{"formula": "Ti2S3", "sg": "R-3c", "case": "using the V2S3 cell parameters", "xc": "LDA", "calculated band gap [eV]": 0.00}
{"formula": "URh2Ge2", "sg": "I4/mmm", "case": "+2.4% strain applied along the [100] axis", "xc": "HSE06", "calculated band gap [eV]": 0.00, "observed": "unstrained URh2Ge2 (phase not stated): band gap = 0 eV (a metal, no gap)"}
{"formula": "chalcopyrite-type ZnSiP2", "case": "(001) plane strained biaxially by -1.6%", "xc": "r2SCAN50", "remark": "doubtful: the k-points may have missed a band edge, or a crossing of bands", "calculated band gap [eV]": 4.26, "observed": "unstrained ZnSiP2 (chalcopyrite, I-42d): band gap = 2.07 eV (pseudodirect)"}
{"formula": "BeHg3Se2Te2", "sg": "Pmm2", "xc": "r2SCAN", "calculated band gap [eV]": 0.00}
{"formula": "CsRbNa2SeS", "sg": "C2", "xc": "HSEsol", "calculated band gap [eV]": 2.97}
{"formula": "Ni3PdTe8", "sg": "C2/m", "xc": "PBEsol+DMFT", "calculated band gap [eV]": 0.00}
{"formula": "ordered Ti0.8Zr0.2S2", "sg": "P-3m1", "xc": "HSE06+D3(BJ)", "calculated band gap [eV]": 0.82}
{"formula": "Zr2VW3", "sg": "P4/mmm", "xc": "PBEsol+DMFT", "calculated band gap [eV]": 0.00}
{"formula": "Ca4SbBr5", "sg": "C2/m", "xc": "HSE06", "calculated band gap [eV]": 2.15}
{"formula": "BaSn", "sg": "P4/mmm", "xc": "mBEEF", "calculated band gap [eV]": 0.00}
{"formula": "Li7NbO6", "sg": "R3", "case": "(11-20) plane strained biaxially by +1%", "xc": "HSE06@PBE", "calculated band gap [eV]": 5.78}
{"formula": "Rb4KNaSb2", "sg": "P-6m2", "xc": "HLE17", "calculated band gap [eV]": 0.81}
{"formula": "Ge6SSe3Te2", "sg": "P3m1", "xc": "HSE06", "calculated band gap [eV]": 0.71}
{"formula": "CdHg2Zn2Se5", "sg": "R3m", "case": "R3m ordered phase, 0% dissimilar pairs", "xc": "GAM", "remark": "doubtful: the gap is so narrow that the bands may be crossed or inverted", "calculated band gap [eV]": 0.09}
{"formula": "SnMoS4", "sg": "I41md", "xc": "HSE06", "remark": "doubtful", "calculated band gap [eV]": 0.55}
{"formula": "BP", "sg": "P6_3/mmc", "case": "(0001) plane strained biaxially by -1.5%", "xc": "LDA", "calculated band gap [eV]": 0.55, "observed": "unstrained BP (phase not stated): band gap = 2.1 eV (indirect, approximate)"}